Calculated properties

When a free-standing (001) film of 8 cation layers cut from monoclinic (P21/c) ZrO2 (bare) is calculated with one-shot HSE06 on r2SCAN+rVV10 orbitals and geometries (remark: not checked against measurements), the E_surf (mean of both faces) is 1.5 J/m2 and the energy with respect to the bulk monoclinic (P21/c) phase is 309.9 meV per cation. When the reaction cyclo[CCCH(O)CHCHCH]* → CCHCHCHCH(C)O* on Ru(10-11) is calculated with r2SCAN+rVV10//rev-vdW-DF2 (remark: not checked against measurements), the reaction energy E_rxn, non-interacting separate adsorbates is -0.34 eV. When H2S adsorbed on an amorphous SiO2 surface with 2.1 –OTMS and 2.1 OH per nm² (undissociated, 0.69 molecules/nm²) is calculated with r2SCAN+rVV10 (remark: not checked against measurements; one small patch, and a learned potential made the glass; the surface is metastable, as it has a lower form), the E_slab+ads − E_slab − E_ads,free is -0.34 eV. When the band of the antisymmetric N-H stretch of weakly hydrogen-bonded NH2 bonded to Si (the higher in wavenumber of 2 such; one mode per cell) at the reacting site after the step Mo(CO)6 → Mo(CO)5* + CO on NH2/NH-terminated β-Si3N4(0001) (6.0 NH2 nm⁻², 6.0 NH nm⁻²) (lateral cell size 1.5 nm²) is calculated with DFT-PBEsol (remark: the product may have lower forms), the ⟨d⟩ of the stretching bonds is 1.020 Å. When N on O's site in amorphous InGaZnO4 of low density (5.53 g/cm³) (at an O site originally bonded to Ga at 1.90 Å, In at 2.25 Å, In at 2.25 Å, In at 2.32 Å) is calculated with HISS (remark: a learned potential made the glass; not checked against measurements, and a related check on crystals missed; a single hole may be bound too weakly; one site in one model), the transition level ε(0/1+) measured down from the CBM is 0.95 eV, the transition level ε(1-/0) measured down from the CBM is 1.17 eV, the transition level ε(0/1+) measured from the VBM is 2.47 eV and the transition level ε(1-/0) measured from the VBM is 2.25 eV. We ran r2SCAN+rVV10//rev-vdW-DF2 on CH2N(CH2)NH2 adsorbed on Cu(111) (remark: the same calculation in rev-vdW-DF2 missed its lab check) and found that its formation energy relative to CH4(g), NH3(g) and H2(g) is 4.13 eV. We ran DFT-r2SCAN on an O vacancy with added 2 H near the interface of amorphous Al2O3 on amorphous InGaZnO4 (1.5 Å into the amorphous InGaZnO4 from interface 1) (remark: one site in one model; a nearby site is lower; a lower state of another sort isn't counted; a lower structure may be missing; not checked against measurements) and found that its Eb relative to 2 free H atoms (positive if bound), at fixed charge q = +2 is 5.83 eV. We ran DFT-HSE06 on O-vacancy defect near the interface of an amorphous SiO2 film on amorphous InGaZnO4 (1.2 Å into the amorphous InGaZnO4 from interface 2, total charge +1, reaction: H in the O vacancy → the vacancy + H on a nearby anion) (remark: one path at one site in one model; the products have a lower arrangement; not checked against measurements) and found that its reverse barrier is 0.93 eV and its reaction energy ΔEr (EFS − EIS) is 0.01 eV. We ran scalar-relativistic CCSD(T) on an isolated pair of neutral Li and Br atoms (lowest electronic state found, relative to the separate atoms) (remark: not checked against measurements) and found that its interatomic potential energy U(r) at r = 0.1 Å is 7369.5 eV, its interatomic potential energy U(r) at r = 0.2 Å is 2117.0 eV, its interatomic potential energy U(r) at r = 0.25 Å is 1323.6 eV, its interatomic potential energy U(r) at r = 0.3 Å is 892.8 eV, its interatomic potential energy U(r) at r = 0.35 Å is 637.6 eV and its interatomic potential energy U(r) at r = 0.4 Å is 470.6 eV. When the gas-phase dissociative ionization e⁻ + GaF2Cl → GaFCl⁺ + F + 2 e⁻ is calculated with B2GP-PLYP-D3(BJ)//ωB97X-D3(BJ) (remark: not checked against measurements), the 0 K thermochemical threshold energy is 13.77 eV. When gaseous AlCl3 (10 Pa in 100 Pa of N2) is calculated with PBE0-D3(BJ) (remark: not checked against measurements), the log10 of the equilibrium monomer fraction at 100 °C, per formula unit is -3.2, the log10 of the equilibrium monomer fraction at 200 °C, per formula unit is -1.2, the log10 of the equilibrium monomer fraction at 300 °C, per formula unit is -0.1 and the log10 of the equilibrium monomer fraction at 400 °C, per formula unit is 0.0. When Te replacing one P atom in isolated phosphorene is calculated with rev-vdW-DF2 (remark: such values missed their lab check), the transition level ε(0/1+) measured from the VBM is 0.08 eV, the transition level ε(0/1+) measured down from the CBM is 0.70 eV, the vacuum-aligned ε(+1/0) is -5.07 eV, the transition level ε(1-/0) measured from the VBM is 0.91 eV, the transition level ε(1-/0) measured down from the CBM is -0.13 eV and the vacuum-aligned ε(0/-1) is -4.24 eV. We ran PBE0-D3(BJ)//ωB97X-D3(BJ) on gaseous Si(NCO)⁻ (triplet, anion of: (isocyanato)silicon) (remark: the singlet is spin-contaminated, so the true gap is probably about twice this) and found that its ΔE_elec(singlet − triplet) is 0.20 eV. When cation-deficient wurtzite Zn0.67Mg0.33O with 2.08% of cation sites vacant to compensate Al on 4.17% of cation sites (zero stress, one Zn29Mg16Al2O48 special quasirandom structure (SQS)) is calculated with r2SCAN+rVV10 (remark: not checked against measurements), the k_t² is 14.0 %. When dissociative electron attachment to gas-phase SiF3I yielding SiF3⁻ + I is calculated with r2SCAN-D4//ωB97X-D3(BJ) (remark: not checked against measurements), the 0 K thermochemical threshold energy is 1.14 eV. We ran DFT-HSE06 on a vacancy of La next to a vacancy of O in hexagonal La2O3 (space group P-3m1) (charge -2, spin 1/2, on the O site with 4 La at a mean 2.39 Å, about Cs symmetry, nucleus: O with 4 La at 2.34 to 2.42 Å, 2.34 Å from the atom with the most spin, mean of 2 alike) and found that its ¹⁷O Fermi contact term is -3.28 MHz, its anisotropic ¹⁷O hyperfine coupling constant b (A∥ = a + 2b) is -1.56 MHz, its electric quadrupole interaction constant eQV_zz/h of O-17 is -0.53 MHz, its ηQ is 0.30, its net spin within the atom's Voronoi cell is 0.058 electrons and its net p-electron spin within the atom's projector augmented-wave sphere is 0.003 electrons. We ran ωB97M-V//ωB97X-D3(BJ) on the gas-phase dissociative ionization e⁻ + SiMe3 → SiMe2⁺ + CH3 + 2 e⁻ (remark: not checked against measurements) and found that its 0 K thermochemical threshold energy is 10.32 eV. When Mg/Ti co-substituted wurtzite GaN with cation-site fractions of 8.33% Mg and 8.33% Ti (single-domain (0001) epitaxial film, 0% biaxial strain, alloy modeled by one Ga40Mg4Ti4N48 SQS) is calculated with DFT-r2SCAN (remark: not checked against measurements), the elastic modulus C11 is 330 GPa, the elastic modulus C12 is 132 GPa, the elastic modulus C13 is 102 GPa, the elastic modulus C33 is 338 GPa and the elastic modulus C44 is 88 GPa. We ran RPBE on Zr_Al at the Σ5 (310)[001] STGB of CsCl-type NiAl (solute concentration at the boundary of 1 atom/0.78 nm²) (remark: not checked against measurements) and found that its Rice-Wang change in work of separation per solute atom, solute at its most stable site on either fracture surface (negative if embrittling) is 0.06 eV. When the reaction SiMe3(NMe2) → SiMe3* + NMe2* (dissociative adsorption) on bare GaN(10-10) (0.99 nm² cell) is calculated with RPBE//r2SCAN+rVV10 (remark: r2SCAN+rVV10 missed its lab check on barriers), the energy barrier measured from the adsorbed state is 0.67 eV, the transition state energy with respect to the isolated reactants is 0.59 eV and the reverse barrier is 0.73 eV. When an O atom (bonded to 4 In; 2.94 Å from the defect) at an O vacancy holding two H (charge 0; as two H on metals; the missing O was bonded to 4 In; nearest metals In at 2.1 Å, In at 2.2 Å, In at 2.6 Å, In at 2.6 Å and In at 3.5 Å) in amorphous ternary oxide containing indium and gallium in a mole ratio of 2 to 1 is calculated with LAK on r2SCAN geometries (remark: such values missed their lab check; a learned potential made the glass), the ¹⁷O quadrupolar coupling constant C_Q is -1.51 MHz. We ran transition-state theory on rev-vdW-DF2//r2SCAN+rVV10 on bis(tert-butylimido)bis(dimethylamido)molybdenum adsorbed on a full inhibitor layer of acetic acid (bound by AcOH → C2H3O2* + ½ H2; 5.6 per nm²), less one molecule per cell, on clean TiN(100) surface (supercell area 1.78 nm², p_gas = 10 Pa) (remark: not checked against measurements; with estimated vibrations) and found that its log10 of the equilibrium fractional coverage by the intact molecule at 250 °C, ignoring reactions is -7.6. We ran HISS on a regular Si-O bond near the interface of HfO2/SiO2 on Si0.75Ge0.25(001) strained to Si (0.5 Å into the amorphous SiO2 from interface 1, the upper (001) face of Si0.75Ge0.25 against SiO2, total charge 0, reaction: Si-O + H2 → Si-H + H-O) (remark: one path at one site in one model; may include a change elsewhere in the stack; not checked against measurements) and found that its apparent activation energy relative to the separated neutral site and gas-phase H2 is 2.12 eV and its ΔEFS vs. neutral site + H2(g) is 0.90 eV. We ran DFT-PBEsol on LuPd2Ge (space group Pnma) (r2SCAN structure, axes c < b < a) and found that its ρ₀λ product along a (constant mean free path approximation) is 40.1 ×10⁻¹⁶ Ω m², its ρλ along the b axis at constant λ is 21.4 ×10⁻¹⁶ Ω m², its product of bulk resistivity and electron mean free path for current along c, with constant mean free path is 42.9 ×10⁻¹⁶ Ω m² and its ρλ (constant λ, from direction-averaged σ) is 31.6 ×10⁻¹⁶ Ω m². When an ordered monolayer of the carboxylic acid C3H6O2 (R-COOH → RCOO* + ½ H2, R = ethyl) on bare (110)-oriented tungsten surface (1-molecule cell, 3.54 molecules/nm²) is calculated with BEEF-vdW on rev-vdW-DF2 geometries (remark: not checked against measurements; a carboxylate has bent over, and binds through its carbon too), the energy change per molecule on reaction of the gas with the uncoated surface (negative if energy is released) is -1.60 eV. We ran DFT-r2SCAN on Ga on Si's site at the Lomer edge dislocation in Si (space group Fd-3m) (Burgers vector 1/2⟨110⟩, line along ⟨110⟩, glide plane (001), core structure: 5/7 ring, one defect per 15.4 Å of line) (remark: the crystal between the cell's cores is strongly sheared) and found that its nearest-neighbor distance of Ga at the dislocation core, charge state -1 is 2.45 Å, its Löwdin charge on Ga at the dislocation core in charge state -1 is -0.20 e, its distance r from the core center, most stable site, charge state -1 is 3.1 Å and its Voronoi excess volume, before segregation, of its most favourable core site at charge -1 is 20.7 %. When intermetallic ScAg2 (space group I4/mmm) is calculated with PBEsol + Boltzmann transport with electron-phonon scattering (remark: the same calculation in r2SCAN missed its lab check on Hall coefficients for a constant mean free path), the ordinary low-field Hall coefficient RH for B ∥ a at 295 K (negative for electrons) is -2.28 ×10⁻¹⁰ m³/C, the 295 K low-field ordinary Hall coefficient (B along c, electrons negative, holes positive) is 1.68 ×10⁻¹⁰ m³/C, the ordinary RH at 295 K (low-field limit, directional average, negative if electron-like) is -0.962 ×10⁻¹⁰ m³/C and the lattice-scattering-limited Hall mobility at 295 K based on averages over directions is 11 cm2/V·s. When a Zn atom (bonded to 5 O; 3.56 Å from the defect) at an O vacancy (charge +2; the missing O was bonded to 1 In, 1 Ga and 2 Zn; nearest metals In at 2.4 Å, Zn at 2.5 Å, Zn at 2.8 Å, Ga at 3.0 Å and Ga at 3.3 Å) in non-crystalline In–Ga–Zn oxide with [In]:[Ga]:[Zn] = 1:3:2 is calculated with DFT-r2SCAN (remark: such values missed their lab check; a learned potential made the glass), the ⁶⁷Zn quadrupolar coupling constant C_Q is 16.8 MHz and the asymmetry parameter η of the electric field gradient tensor is 0.29. When the ligand transfer F* + Hhfac → hfac* + HF, which hands hfac to a top Hf atom (originally bonded to 5 F and 1 O) on amorphous HfO2 with 6.7 F per nm² (1.19 nm² cell) is calculated with rev-vdW-DF2//r2SCAN+rVV10 (remark: not checked against measurements; one patch of a glass that a learned potential made; the surface is metastable, as it has a lower form), the E_ads of the reactant prior to reaction (more negative = stronger binding) is -1.06 eV, the energy of reaction between the separated reactants and the separated products is -0.30 eV, the reaction energy from the separated reactants to the adsorbed products, before desorption is -0.14 eV, the E_des(product) is -0.16 eV and the ΔE_rxn (separated reactants → separated products, lowest-energy surface configuration found) is -0.20 eV. We ran ωB97M(2) with measured sublimation enthalpies and rev-vdW-DF2's formation energy of the solid on the reaction 3 Ni(CH2CHCH2)Cp(g) + 1/2 [AlCl3]2(g) + 9/10 H2(g) → Ni3Al(s) + 24/5 CpH(g) + 3 HCl(g) (remark: the same calculation in ωB97M-V missed its lab check) and found that its ΔHr at 298 K is 5.33 eV. When the complex formed by chlorine on the oxygen site and chlorine on the oxygen site in sapphire (alumina) (in the q = +2 charge state) is calculated with DFT-r2SCAN (remark: such values missed their lab check), the initial-state O 1s core-level binding energy shift relative to the pristine crystal for an atom 1.8 Å from the defect center is 0.92 eV, the initial-state O 1s core-level binding energy shift relative to the pristine crystal for an atom 2.2 Å from the defect center is 0.88 eV, the O 1s binding energy shift from the defect-free crystal in the initial-state approximation, for one atom 2.3 Å from the defect centre (lower value of 2 site types at this distance) is -0.43 eV, the initial-state chemical shift of the oxygen 1s binding energy, referenced to the perfect lattice, for the atom with the higher value of 2 distinct kinds lying 2.3 Å from the centre of the defect is 0.83 eV, the O 1s core-electron binding energy shift ΔCEBE referenced to defect-free bulk (initial-state model, mean of 2 atoms at a distance of 3.5 Å from the defect centre) is 1.33 eV and the initial-state O 1s core-level binding energy shift relative to the pristine crystal for an atom 3.7 Å from the defect center is 1.22 eV. We ran harmonic transition-state theory on RPBE//rev-vdW-DF2 on the reaction tmeda* → CH3N(CH3)CH2CHN(CH3)CH3* + H* on Ni-terminated δ-Ni2Si(100) (axes b < a < c) (tmeda: tetramethylethylenediamine) and found that its log10 of the forward rate constant in s⁻¹ at 200 °C is 1.3, its log10 of the forward rate constant in s⁻¹ at 300 °C is 3.5, its log10 of the forward rate constant in s⁻¹ at 400 °C is 5.0, its log10(k_rev/s⁻¹) at 300 °C, per site at unit coverages is 5.9 and its log10 of the reaction probability per gas-surface collision at 300 °C is -10.2.